First-principles data

FeGeSbO6 (P-31c), 121Sb Mössbauer spectrum; r2SCAN; Sb IS vs. InSb 8.01 mm/s; Sb quadrupole interaction eQV_zz -2.52 mm/s; zz component of the Sb electric-field-gradient tensor in its principal axis system 5.74 ×10²¹ V/m²; Sb-site field-gradient asymmetry parameter 0.00
GaHf2Te (Cmcm, #63); r2SCAN+rVV10; orbital-resolved DOS at EF for Hf 5d (eV⁻¹ per Hf atom) 0.48; orbital-resolved DOS at EF for Ga 4s (eV⁻¹ per Ga atom) 0.005; orbital-resolved DOS at EF for Ga 4p (eV⁻¹ per Ga atom) 0.094; orbital-resolved DOS at EF for Te 5s (eV⁻¹ per Te atom) 0.009; orbital-resolved DOS at EF for Te 5p (eV⁻¹ per Te atom) 0.065
MnBi6Te10 (R-3m, #166); r2SCAN+rVV10; electron effective mass mn* (density of states) 0.23 m0; NC (300 K) 2.8e+18 cm^-3; CB1–CB2 separation within the CBM spin channel 0.06 eV; ΔE from CBM to opposite-spin CBM 0.01 eV; hole eff. mass 0.54 m0; effective hole mass for density of states calculations 0.35 m0
Ca2InTaO6 (P21/c); HSE06; calculated band gap 5.66 eV
Ga3PtRhSc3Ge (P-6, #174); r2SCAN; lightness (L*) 77; a* coordinate in CIELAB color space 0.00; b* (CIELAB color) 3; chroma in the CIE L*a*b* colour space 3
InRb3Cs2Br6 (C2/m, #12); r2SCAN+rVV10; indium 5p occupation number per atom 0.8; bromine 4p occupation number per atom 5.7; Br 4p-band center vs. VBM (occupied states) -1.48 eV
Y2Au2GeSi (P-6m2); r2SCAN; Si-site field-gradient asymmetry parameter 0.00
cadmium oxide (CdO) (I4/mcm, #140); r2SCAN; cadmium 4d occupation number per atom 9.9; Cd 4d-band center vs. VBM (occupied states) -6.97 eV; oxygen 2p occupation number per atom 5.3; O 2p-band center vs. VBM (occupied states) -2.30 eV
Ga2Ca3Si3O12 garnet; r2SCAN+SOC; SOC-induced valence-band spin splitting 0.00 meV; valence-band linear Rashba/Dresselhaus spin-splitting coefficient 0.00 eV Å; conduction-electron spin splitting 0.00 meV; conduction-band spin-splitting coefficient α 0.00 eV Å
Zr2TcPd (Fm-3m); r2SCAN; nearest-neighbour Zr–Pd distance 2.86 Å; nearest-neighbour Zr–Tc distance 2.86 Å
PtO4 (C2/m, #12); r2SCAN+rVV10; elastic tensor component C11 208 GPa; elastic tensor component C12 56.3 GPa; elastic tensor component C13 14.7 GPa; elastic tensor component C22 204 GPa; elastic tensor component C23 13.5 GPa; elastic tensor component C33 26.0 GPa
SrNaAs (Pnma, #62); HSE06; calculated band gap 1.70 eV
Pb2HgO6S (C2, #5); r2SCAN; r2SCAN-calculated gap in the absence of spin-orbit effects 3.03 eV
Pt5NiFe6 (Immm, #71); r2SCAN; orbital-resolved DOS at EF for Fe 3d (eV⁻¹ per Fe atom) 0.76; orbital-resolved DOS at EF for Ni 3d (eV⁻¹ per Ni atom) 0.38; orbital-resolved DOS at EF for Pt 5d (eV⁻¹ per Pt atom) 0.23
CoVAs (Pnma, #62); r2SCAN; effective mass of holes in the b direction 1.3 m0; hole mass parallel to the c-axis 2.6 m0; hole effective mass along the a axis 5.0 m0
TiSc4As5 (I4/m, #87); r2SCAN; 450 nm reflectance 43 %; 550 nm reflectance 44 %; 633 nm reflectance 43 %; 650 nm reflectance 42 %